[r²SCAN] EuSrNI in C2/m, monoclinic: V/N = 26.0 Å3/atom